DFT results

According to harmonic transition-state theory on RPBE//rev-vdW-DF2, the elementary step CCCCHO* + * → CCCCO* + H* on Mo(110) has a log10 k_f(200 °C) in s⁻¹ of 2.6, a log10 k_f(300 °C) in s⁻¹ of 4.6, a log10 k_f(400 °C) in s⁻¹ of 5.9 and a log₁₀(k_−1/s⁻¹), reverse step, per site with θ = 1 for each reacting adsorbate, T = 300 °C of 5.1.
According to harmonic transition-state theory on rev-vdW-DF2, decomposition of adsorbed CH₂C(C)C to adsorbed CH₂CC and adsorbed atomic carbon on the Ru(0001) surface (remark: this method missed its lab check on barriers) has a log10 k_f(200 °C) in s⁻¹ of 8.3, a log10 k_f(300 °C) in s⁻¹ of 9.3, a log10 k_f(400 °C) in s⁻¹ of 9.9 and a log₁₀(k_−1/s⁻¹), reverse step, per site with θ = 1 for each reacting adsorbate, T = 300 °C of 2.7.
According to harmonic transition-state theory on rev-vdW-DF2, the reaction CCHCHCHC* + O* → CCHCHCC* + OH* on the Ir(211) surface (remark: this method missed its lab check on barriers) has a log10 k_fwd (s⁻¹ per site, unit coverages) at 200 °C of -6.0, a log10 k_fwd (s⁻¹ per site, unit coverages) at 300 °C of -2.4, a log10 k_fwd (s⁻¹ per site, unit coverages) at 400 °C of 0.1 and a log₁₀(k_−1/s⁻¹), reverse step, per site with θ = 1 for each reacting adsorbate, T = 300 °C of -0.2.
According to harmonic transition-state theory on optB88-vdW//rev-vdW-DF2, SiH₃OC(CH₃)(CHC(CH₃)(O))(ads) → SiH₂OC(CH₃)(CHC(CH₃)(O))(ads) + H(ads) on Rh(211) (remark: the same calculation in rev-vdW-DF2 missed its lab check on barriers; a lower, chelated state may have been missed; it probably has a faster way to split; the saddle is mainly another motion than the bond's breaking) has a log10 k_f(200 °C) in s⁻¹ of 11.9, a log10 k_f(300 °C) in s⁻¹ of 12.1 and a log10 k_f(400 °C) in s⁻¹ of 12.2.